- K2Na2SiCN4 (Cm): LDA (remark: doubtful: it includes the strain energy of another functional's geometry) energy of mixing from K4SiCN4 and Na4SiCN4 in the C2/m structure 40.35 meV/atom